Simulation summary

| Compound | Case | Theory | Remark | Result |
|---|---|---|---|---|
| densified amorphous SiO2 | reaction Si-O + HF → Si-F + H-O of one molecule with one Si-O bond, at one 1.65 Å bond picked for a low transition state, with the attacked Si bonded to 4 O, and the leaving O to 2 Si at an angle of 123° to the bond | rev-vdW-DF2 on r2SCAN+rVV10 geometries | not checked against measurements; the glass is a bond-switching model | E(pre-reaction complex) − E(empty glass) − E(free molecule) -0.19 eV |
| CH$_{3}$CO* on Ir(211) | - | optB88-vdW//rev-vdW-DF2 | the same calculation in rev-vdW-DF2 missed its lab check | formation energy E$_{f}$ with respect to gaseous CH$_{4}$, H$_{2}$O and H$_{2}$ 0.79 eV |
| dissociative electron attachment to gas-phase Ru(CO)$_{4}$(PH$_{3}$) producing Ru(CO)$_{4}$⁻ and PH$_{3}$ | - | B2GP-PLYP-D3(BJ)//ωB97X-D3(BJ) | not checked against measurements | thermochemical threshold at 0 K -0.56 eV |
| amorphous InGaZnO$_{4}$ | Ga atom (bonded to 4 O; 3.10 Å from the defect) at an O vacancy holding two H (charge 0; as two H on metals; the missing O was bonded to 2 Ga and 1 Zn; nearest metals Ga at 1.9 Å, Zn at 2.1 Å, Ga at 2.5 Å, Ga at 3.1 Å and Zn at 3.4 Å) | r²SCAN | not checked against measurements; a learned potential made the glass; with the core hole its sign may differ | initial-state chemical shift of the Ga 1s binding energy from its mean in the defect-free film 0.18 eV; initial-state ΔBE(Ga 1s) vs. the same atom without the defect 0.20 eV |
| bare Ru(0001) | reaction Ru(dmbd)(CO)3 → C9H9O3Ru* + H* (by C-H scission; Ru(dmbd)(CO)3 = tricarbonyl(2,3-dimethylbutadiene)ruthenium), 1.01 nm² cell | RPBE//r2SCAN+rVV10 | r2SCAN+rVV10 missed its lab check on barriers | energy barrier with respect to the adsorbed state 0.62 eV; E$_{TS}$ relative to the separated reactants -0.28 eV |
| Si(100)-(2×1):H with one H bonded to each Si of every dimer | band of the antisymmetric deformation of CH3 bonded to C (mixed with the scissor of CH2 bonded to C and N; antisymmetric deformation of CH3 bonded to N; 7 modes per cell) at the reacting site after the step Si-H* + Hf(NEtMe)4 → Si-Hf(NEtMe)3* + HNEtMe, in-plane cell area of 1.2 nm² | rev-vdW-DF2 | not checked against measurements; the product may have lower forms | infrared band strength per cell for out-of-plane polarisation 1.4 km/mol |
| clean Co(0001) | reaction Ta(NMe2)5 → Ta(NMe2)4* + NMe2* (Ta(NMe2)5 = pentakis(dimethylamido)tantalum), cell footprint 0.84 nm², gas pressure set to 10 Pa | transition-state theory on optB88-vdW//r2SCAN+rVV10 | r2SCAN+rVV10 missed its lab check on sticking probabilities; crowded by its periodic images; with estimated vibrations | log10 of the surface reaction rate constant relative to the adsorbed state, k in s⁻¹, T = 250 °C 0.0 |
| gas-phase reaction Al(Me-amd)(CH3)2 → Al(Me-amd)(CH3) + CH3 | Me-amd: N,N'-dimethylacetamidinate | a collision-limit estimate on CCSD(T)//PBE0-D3(BJ) with Lindemann falloff | not checked against measurements | log10 of the upper-bound rate coefficient in s⁻¹ (300 °C, 100 Pa N$_{2}$ buffer gas) -13.8 |